vdW-DF-cx gives a neutral Sb-site vacancy (site 3 of 3) in ordered InAs0.25Sb0.75 (#6) (32-atom supercell) a theoretical energy gap between occupied and unoccupied states of 0.000 eV.

DFT-HSE06 gives Re substituting for Sn in Sn6SiO8 (I-4m2) (1 in 12) a theoretical energy gap between occupied and unoccupied states of 0.752 eV, a total spin magnetic moment of the cell of 1 μ_B and a largest atomic spin magnetic moment of 0.957 μ_B.

DFT-HSE06 predicts that an Al atom occupying a Hg lattice site (site 5 of 5) in CdHg5STe5 (#8) (1 out of 15) has a theoretical energy gap between occupied and unoccupied states of 0.000 eV.

DFT-HSE06 predicts that Si substituting for Sn (site 3 of 3) in Sn3Ge13 (Cm) (1 in 6) has a theoretical energy gap between occupied and unoccupied states of 0.034 eV.

optB88-vdW gives an As atom occupying a Mg lattice site in chalcopyrite magnesium germanium phosphide (1 out of 8) a theoretical energy gap between occupied and unoccupied states of 0.000 eV.

WC predicts that a Sb atom occupying a Zr lattice site (next to 6 Te) in a sheet of ordered ZrSe0.5Te1.5 (1 out of 12) has a theoretical energy gap between occupied and unoccupied states of 0.000 eV.

DFT-r2SCAN predicts that a Mo atom occupying a Hf lattice site in ordered Hf0.2Zr0.8Zn (#123) (1 out of 4) has a theoretical energy gap between occupied and unoccupied states of 0.000 eV.

DFT-PBEsol predicts that a neutral As-site vacancy (site 5 of 7) in ordered InP0.125As0.875 (#6) (32-atom supercell) has a theoretical energy gap between occupied and unoccupied states of 0.000 eV.

DFT-HSE06 predicts that a Co atom occupying a B lattice site in cubic boron nitride (1 out of 27) has a theoretical energy gap between occupied and unoccupied states of 0.000 eV, a total spin magnetic moment of the cell of 2 μ_B and a largest atomic spin magnetic moment of 1.850 μ_B.

DD-r2SCANH predicts that a neutral H-site vacancy (site 2 of 2) in Cs2PtH4 (#136) (28-atom supercell) has a theoretical energy gap between occupied and unoccupied states of 3.016 eV, a total spin magnetic moment of the cell of 1 μ_B and a largest atomic spin magnetic moment of 0.328 μ_B.

DFT-PBEsol predicts that P substituting for O (1-fold site) in Bi2TiO5 (Cmc21) (1 in 20) has a theoretical energy gap between occupied and unoccupied states of 0.357 eV.

DFT-r2SCAN predicts that In6NP3As2 (Pm) has a theoretical energy gap between occupied and unoccupied states of 0.000 eV.